Computed values

At the DD-RSH-CAM level, Pt on Al's site in α-AlF3 (space group R-3c) (remark: this charge state isn't settled) shows a nearest-neighbour distance d<sub>NN</sub> of Pt (neighbour: Al), charge -4 of 2.25 Å and a displacement of Pt from the lattice site in charge state -4 of 1.30 Å.